r²SCAN+rVV10 run on interstitial H defect in the near-interface region of an amorphous SiO₂/monolayer MoS₂ stack, 5.1 Å into the amorphous SiO2 from interface 2, bonded to 1 O at charge +1, bonded to 1 Si at charge -1, Fermi level at the VBM of monolayer MoS2, against H2 molecules (remark: one site in one model; its depth differs with its charge; not checked against measurements) finished: formation energy of the +1 charge state = 0.10 eV, formation energy of the -1 charge state = 3.28 eV
r²SCAN ΔSCF on r²SCAN+rVV10 geometries run on clean (0001) surface of cobalt, surface Co atom (bonded to 2 H and 9 Co; 0.1 Å above the adsorbate-free surface's top heavy atom) beside the adsorbed product of the step H2 → H* + H* (H2 dissociates at a bond to H), coverage 1.19 per nm² (remark: the product may have lower forms; about the mean of a spin-split line) finished: Co 2p3/2 CLS relative to the substrate component = -0.04 eV, initial-state term of ΔEB(Co 2p3/2) relative to the substrate line = -0.07 eV, ΔBE_final(Co 2p3/2) vs. substrate peak = 0.03 eV
TASK run on In_Si defect near the interface between amorphous SiO₂ and the amorphous InGaZnO₄ beneath it, 1.4 Å into the amorphous SiO2 from interface 1, at a site bonded to 4 O (remark: one site in one model; shallow levels aren't counted) finished: stable charge q between the valence and conduction band edges of a-InGaZnO₄ = -1 e
ωB97M-V/SMD//B3LYP-D4 run on aqueous-phase Si–C scission by F⁻ in the SiF₃-CH₂Si(OH)₃ cluster model of SiC or SiCO, 3 further explicit waters, etchant at 1 mol/L, associative path (remark: this method missed its lab check; the change with temperature is unreliable) finished: largest free energy barrier at 80 °C measured from the reactants or any preceding on- or off-pathway minimum = 121.9 kJ mol⁻¹, lg(k/s⁻¹) per bond from Eyring theory at 80 °C and c(etchant) = 1 mol/L = -5.2
r²SCAN + one-dimensional multiphonon theory with HSE06 coupling run on zinc oxide, vacancy–sulfur complex (v_{O}–S_{O}), net spin 1 μB at charge +1 and 0 μB at charge 0 (remark: one charge is never the lowest (negative U); other routes probably dominate; such values missed their lab check badly, and real capture can be far faster) finished: direct multiphonon hole capture cross-section at room temperature, charge state 0 = 3.5e-17 cm²
RPBE//r²SCAN+rVV10 run on HF adsorbed at 0.5 nm⁻² on fluorinated bixbyite Y₂O₃(111) bearing 3.1 bridge-bonded F per nm², removal of one surface atom as YF3(g), 1.94 nm² cell (remark: not checked against measurements; an upper bound) finished: minimum removal energy over the sites sampled, any ligands coming from the surface = 5.63 eV
HSE06 run on alpha-aluminum oxide, vacancy–carbon complex (v_{Al}–C_{Al}), charge +2, spin 2, about C1 symmetry, nucleus: O with 4 Al at 1.87 to 2.00 Å, 9.22 Å from the atom with the most spin (remark: the ground state is unsure) finished: ¹⁷O HFC principal value Aii (lowest in magnitude) = -0.90 MHz, ¹⁷O A-tensor eigenvalue of intermediate magnitude = -1.15 MHz, ¹⁷O principal hyperfine coupling constant (largest in magnitude) = -20.0 MHz, core spin-polarisation contribution to A_iso(¹⁷O) = 5.27 MHz
r2SCAN run on InGaZnO₄ in the amorphous phase, O atom (bonded to 1 Ga and 2 Zn; 2.86 Å from the defect) at an O vacancy with one H 4.0 Å away (charge -1; as H on metal; the missing O was bonded to 1 In, 1 Ga and 1 Zn; the metals nearest to the vacant site are Ga at 1.4 Å, In at 1.7 Å, Zn at 2.2 Å, Zn at 3.3 Å and In at 3.5 Å) (remark: not checked against measurements; a learned potential made the glass; metals trap two of the electrons, and in HSE06 such forms are almost never as stable as charge +1; without the cell's charged background, about 0.2 eV higher per unit of positive charge; with the core hole its sign may differ) finished: O 1s XPS binding energy shift (initial-state approximation) referenced to the mean of all O sites in the defect-free film = -0.20 eV, change in the atom's initial-state O 1s binding energy on introducing the defect = 0.01 eV
HSE06 run on argutite (germania), zinc incorporated on the germanium sublattice (Zn_{Ge}), charge +1, spin 3/2, about C2h symmetry, nucleus: O with 3 Ge at 1.88 to 1.90 Å, 4.8 Å from the atom with the most spin, mean of 2 alike finished: isotropic ¹⁷O hyperfine constant A_iso = -0.86 MHz, axial component of the ¹⁷O hyperfine tensor, (A∥ − A_iso)/2 = -1.76 MHz, ¹⁷O CQ = 8.15 MHz, asymmetry parameter of the electric-field-gradient (EFG) tensor = 0.16, Voronoi spin population of the atom = 0.028 electrons, local s-channel spin population (PAW-sphere projection) = 0.001 electrons
r²SCAN+rVV10 run on GeS₂ glass, one triplet O2 molecule, at one cell's lowest site, centred 3.1 Å from the nearest atom of the undisturbed glass, closest contact O to S 3.09 Å, at rest (remark: a learned potential made the glass; the search can miss sites where the gas takes an electron or reacts) finished: highest harmonic frequency from the guest-only partial Hessian = 1600 1/cm, 2nd largest harmonic wavenumber of the guest species with the host immobilized = 120 1/cm, 3rd largest harmonic wavenumber of the guest species with the host immobilized = 110 1/cm, 4th highest harmonic eigenfrequency of the guest with the glass immobilised = 80 1/cm, 5th highest harmonic eigenfrequency of the guest with the glass immobilised = 70 1/cm, 6th highest harmonic eigenfrequency of the guest with the glass immobilised = 30 1/cm
PBEsol run on (Ga, Gd)-codoped AlN in the rocksalt structure (8.33% and 8.33% of cation sites, respectively), stress-free, one quasi-random Al40Ga4Gd4N48 cell (remark: not checked against measurements) finished: a-axis lattice constant = 4.168 Å
r2SCAN run on a-In-Zn-O (cation ratio In:Zn = 5:1), O atom (bonded to 3 In; to 2 In and 1 Zn without the defect; 3.43 Å from the defect) at an O vacancy (charge +2; the missing O was bonded to 4 In; nearest metals In at 1.8 Å, In at 2.4 Å, In at 2.9 Å, In at 3.0 Å and Zn at 3.2 Å) (remark: not checked against measurements; a learned potential made the glass; without the cell's charged background, about 0.2 eV higher per unit of positive charge; with the core hole its sign may differ) finished: O 1s XPS binding energy shift (initial-state approximation) referenced to the mean of all O sites in the defect-free film = 0.30 eV, change in the atom's initial-state O 1s binding energy on introducing the defect = 0.42 eV